When a sheet of HfSnSe4 is calculated with revPBE, the near-Fermi-level density of states (DOS, window half-width ≈ 0.4 eV) is 0.197 states/eV per atom.
We ran DFT (PBE) on Cu3Al5 (Pmm2) and found that its near-Fermi-level density of states (DOS, window half-width ≈ 0.4 eV) is 0.332 states/eV per atom.
We ran rev-vdW-DF2 on the neutral Mo vacancy in TiMoSe2Te2 (P-6m2) (24-atom simulation cell) and found that its near-Fermi-level density of states (DOS, window half-width ≈ 0.4 eV) is 0.881 states/eV per atom.
When Ti2InC MAX phase is calculated with DFT (PBE), the near-Fermi-level density of states (DOS, window half-width ≈ 0.4 eV) is 0.382 states/eV per atom.
When the neutral As self-interstitial in Sb2AsS2 (C2/m) (30-atom simulation cell) is calculated with optB88-vdW, the near-Fermi-level density of states (DOS, window half-width ≈ 0.4 eV) is 0.146 states/eV per atom.
When Li on the Ni site (next to 4 Co, 4 Fe and 4 Ni) in Fe2Co3Ni3 (P-4m2) (doped with 16.7% lithium) is calculated with DFT (PBE), the near-Fermi-level density of states (DOS, window half-width ≈ 0.4 eV) is 0.820 states/eV per atom, the spin polarization around the Fermi energy is -50.74 %, the total spin magnetic moment of the cell is 23.13 μ_B and the largest atomic spin magnetic moment is 2.767 μ_B.
When Cu on the Pt site (next to 4 Mn, 6 Ni and 2 Pt) in MnFePtNi5 (Pmm2) (1 in every 4 substituted) is calculated with DFT (PBE), the near-Fermi-level density of states (DOS, window half-width ≈ 0.4 eV) is 0.778 states/eV per atom, the spin polarization around the Fermi energy is -30.13 %, the total spin magnetic moment of the cell is 39.3 μ_B and the largest atomic spin magnetic moment is 3.371 μ_B.
We ran r2SCAN meta-GGA on Ba substituting for La (next to 16 Al) in La2CuAl7 (P4mm) (10% Ba) and found that its near-Fermi-level density of states (DOS, window half-width ≈ 0.4 eV) is 0.306 states/eV per atom.
When Al on the Si site (5-fold site) in SrHg2Si2 (Imm2) (7.14% Al-doped, at a (001) biaxial strain of -1.2% (ordered structure's axes)) is calculated with DFT (PBE), the near-Fermi-level density of states (DOS, window half-width ≈ 0.4 eV) is 0.296 states/eV per atom.
When PtPd2NiSi4 (Pm) is calculated with vdW-DF2, the near-Fermi-level density of states (DOS, window half-width ≈ 0.4 eV) is 0.278 states/eV per atom.
We ran DFT (PBE) on MoW3Ge4Si4 (I4mm) and found that its near-Fermi-level density of states (DOS, window half-width ≈ 0.4 eV) is 0.187 states/eV per atom.
When the neutral Ti vacancy in HfTiGa4 (I-4m2) (24-atom simulation cell) is calculated with DFT (PBEsol), the near-Fermi-level density of states (DOS, window half-width ≈ 0.4 eV) is 0.370 states/eV per atom.